Calculated properties

crystal	case	method	remark	electron-impact total ionization cross section (TICS) at 70 eV [Å²]	electron-impact total ionization cross section (TICS) at 100 eV [Å²]	electron-impact total ionization cross section (TICS) at 200 eV [Å²]	electron-impact total ionization cross section (TICS) at 500 eV [Å²]	electron-impact total ionization cross section (TICS) at 1000 eV [Å²]
gaseous 1,3-C4F6	name: hexafluoro-1,3-butadiene	binary-encounter-Bethe (BEB) theory on Hartree-Fock orbitals with an ωB97M-V threshold	not checked against measurements; its ionization threshold is unsure	10.2	11.1	10.3	6.85	4.38
gaseous TiCl4(PMe3)	name: tetrachloro(trimethylphosphine)titanium	binary-encounter-Bethe (BEB) theory on Hartree-Fock orbitals with an ωB97M-V threshold	not checked against measurements; Hartree-Fock's electronic state may differ from DFT's	26.5	25.7	20.1	11.7	7.04
gaseous SnMe3(dmp)	name: (3-dimethylaminopropyl)trimethyltin	binary-encounter-Bethe (BEB) theory on Hartree-Fock orbitals with an ωB97M-V threshold	not checked against measurements	28.4	27.4	21.5	12.4	7.50
gaseous TiH(NHMe)3	name: hydridotris(methylamido)titanium	binary-encounter-Bethe (BEB) theory on Hartree-Fock orbitals with an ωB97M-V threshold	not checked against measurements; Hartree-Fock's electronic state may differ from DFT's	20.2	19.7	15.8	9.32	5.66
gaseous AlCl(OMe)	name: chloro(methoxo)aluminium	binary-encounter-Bethe (BEB) theory on Hartree-Fock orbitals with an ωB97M-V threshold	not checked against measurements	10.1	9.80	7.71	4.50	2.72
gaseous CrBr2	name: chromium dibromide	binary-encounter-Bethe (BEB) theory on Hartree-Fock orbitals with an ωB97M-V threshold	not checked against measurements; its ionization threshold is unsure; Hartree-Fock's electronic state may differ from DFT's	11.2	10.6	8.18	4.76	2.88
gaseous Co(OAc)2	name: bis(acetato)cobalt	binary-encounter-Bethe (BEB) theory on Hartree-Fock orbitals with an ωB97M-V threshold	not checked against measurements; its ionization threshold is unsure; Hartree-Fock's electronic state may differ from DFT's	15.7	16.2	14.1	8.98	5.65
gaseous Al(allyl)3	name: tris(allyl)aluminium	binary-encounter-Bethe (BEB) theory on Hartree-Fock orbitals with an ωB97M-V threshold	not checked against measurements	25.2	24.3	18.9	10.9	6.59
gaseous Fe(OH)2	name: dihydroxoiron	binary-encounter-Bethe (BEB) theory on Hartree-Fock orbitals with an ωB97M-V threshold	not checked against measurements; Hartree-Fock's electronic state may differ from DFT's	6.80	7.03	6.23	4.07	2.59
gaseous TiPhCl3	name: trichloro(phenyl)titanium	binary-encounter-Bethe (BEB) theory on Hartree-Fock orbitals with an ωB97M-V threshold	not checked against measurements; Hartree-Fock's electronic state may differ from DFT's	23.7	23.0	18.3	10.7	6.48
gaseous SiCl2(OSiH3)	name: dichloro(siloxo)silicon	binary-encounter-Bethe (BEB) theory on Hartree-Fock orbitals with an ωB97M-V threshold	not checked against measurements	13.7	13.2	10.3	5.95	3.58
gaseous GeHBr2	name: dibromogermyl radical	binary-encounter-Bethe (BEB) theory on Hartree-Fock orbitals with an ωB97M-V threshold	not checked against measurements	11.5	10.7	7.89	4.37	2.59
gaseous SnHEt3	name: triethylhydridotin	binary-encounter-Bethe (BEB) theory on Hartree-Fock orbitals with an ωB97M-V threshold	not checked against measurements	21.4	20.5	15.9	9.12	5.47
gaseous CuH(vtms)	name: hydrido(vinyltrimethylsilane)copper	binary-encounter-Bethe (BEB) theory on Hartree-Fock orbitals with an ωB97M-V threshold	not checked against measurements; its ionization threshold is unsure; Hartree-Fock's electronic state may differ from DFT's	18.3	18.2	15.2	9.40	5.86
gaseous GeEtCl2	name: dichloro(ethyl)germanium	binary-encounter-Bethe (BEB) theory on Hartree-Fock orbitals with an ωB97M-V threshold	not checked against measurements	14.7	14.1	10.9	6.21	3.73
gaseous HfCp2Br2	name: dibromobis(cyclopentadienyl)hafnium	binary-encounter-Bethe (BEB) theory on Hartree-Fock orbitals with an ωB97M-V threshold	not checked against measurements; Hartree-Fock's electronic state may differ from DFT's	32.5	31.2	24.3	14.1	8.51
gaseous La(OMe)3	name: trimethoxolanthanum	binary-encounter-Bethe (BEB) theory on Hartree-Fock orbitals with an ωB97M-V threshold	not checked against measurements; Hartree-Fock's electronic state may differ from DFT's	18.3	18.2	15.0	9.00	5.51
gaseous FeCl2(CO)4	name: tetracarbonyldichloroiron	binary-encounter-Bethe (BEB) theory on Hartree-Fock orbitals with an ωB97M-V threshold	not checked against measurements; Hartree-Fock's electronic state may differ from DFT's	20.1	20.1	16.8	10.3	6.42
gaseous Ni(OAc)	name: (acetato)nickel	binary-encounter-Bethe (BEB) theory on Hartree-Fock orbitals with an ωB97M-V threshold	not checked against measurements; Hartree-Fock's electronic state may differ from DFT's	9.83	10.3	9.23	6.13	3.93
gaseous Ga(OH)2	name: dihydroxogallium	binary-encounter-Bethe (BEB) theory on Hartree-Fock orbitals with an ωB97M-V threshold	not checked against measurements	6.21	6.35	5.52	3.60	2.31
gaseous As(CF3)	name: (trifluoromethyl)arsenic	binary-encounter-Bethe (BEB) theory on Hartree-Fock orbitals with an ωB97M-V threshold	not checked against measurements	7.33	7.51	6.48	4.11	2.58
gaseous Rh(PF3)3	name: tris(trifluorophosphine)rhodium	binary-encounter-Bethe (BEB) theory on Hartree-Fock orbitals with an ωB97M-V threshold	not checked against measurements; Hartree-Fock's electronic state may differ from DFT's	18.1	19.4	17.7	11.6	7.38
gaseous SbS2	name: antimony disulfide	binary-encounter-Bethe (BEB) theory on Hartree-Fock orbitals with an ωB97M-V threshold	not checked against measurements; its ionization threshold is unsure	11.5	10.6	7.69	4.22	2.49
gaseous Pd(CO)3	name: tricarbonylpalladium	binary-encounter-Bethe (BEB) theory on Hartree-Fock orbitals with an ωB97M-V threshold	not checked against measurements; Hartree-Fock's electronic state may differ from DFT's	12.8	13.1	11.3	7.15	4.46
gaseous WO2I	name: iododioxotungsten	binary-encounter-Bethe (BEB) theory on Hartree-Fock orbitals with an ωB97M-V threshold	not checked against measurements; Hartree-Fock's electronic state may differ from DFT's	10.8	10.6	8.53	5.11	3.12
gaseous Te(tBu)	name: (tert-butyl)tellurium	binary-encounter-Bethe (BEB) theory on Hartree-Fock orbitals with an ωB97M-V threshold	not checked against measurements	15.8	15.0	11.4	6.51	3.90
gaseous SnCl2(NMe2)2	name: dichlorobis(dimethylamido)tin	binary-encounter-Bethe (BEB) theory on Hartree-Fock orbitals with an ωB97M-V threshold	not checked against measurements	24.1	23.5	18.5	10.8	6.51
gaseous Cu(OAc)2	name: bis(acetato)copper	binary-encounter-Bethe (BEB) theory on Hartree-Fock orbitals with an ωB97M-V threshold	not checked against measurements; its ionization threshold is unsure; Hartree-Fock's electronic state may differ from DFT's	14.9	15.4	13.6	8.75	5.54
gaseous InClI	name: chloroiodoindium	binary-encounter-Bethe (BEB) theory on Hartree-Fock orbitals with an ωB97M-V threshold	not checked against measurements	12.1	11.4	8.75	5.09	3.09
gaseous AlMe2(nBu)	name: butyldimethylaluminium	binary-encounter-Bethe (BEB) theory on Hartree-Fock orbitals with an ωB97M-V threshold	not checked against measurements	19.8	19.1	14.9	8.57	5.16
gaseous Co(SiCl3)(CO)2	name: dicarbonyl(trichlorosilyl)cobalt	binary-encounter-Bethe (BEB) theory on Hartree-Fock orbitals with an ωB97M-V threshold	not checked against measurements; its ionization threshold is unsure; Hartree-Fock's electronic state may differ from DFT's; a ground state's spin is unsure	18.5	18.6	15.6	9.64	5.99
gaseous Co(OMe)2	name: dimethoxocobalt	binary-encounter-Bethe (BEB) theory on Hartree-Fock orbitals with an ωB97M-V threshold	not checked against measurements; Hartree-Fock's electronic state may differ from DFT's	11.3	11.5	9.89	6.26	3.93